trigonal Sc6O5N in P-3m1 by isotropic Eliashberg theory in r2SCAN → isotropic Eliashberg Tc (r2SCAN) 13.9 K
hexagonal Li2Ta3S6 in P6_3/mcm by isotropic Eliashberg theory in r2SCAN → isotropic Eliashberg Tc (r2SCAN) 0.5 K
hexagonal ordered Zr2Mo2Ge0.5Si0.5C3 in P-6m2 by isotropic Eliashberg theory in r2SCAN → isotropic Eliashberg Tc (r2SCAN) 23.2 K
hexagonal Mg2HfB6 in P6/mmm by isotropic Eliashberg theory in r2SCAN → isotropic Eliashberg Tc (r2SCAN) 1.4 K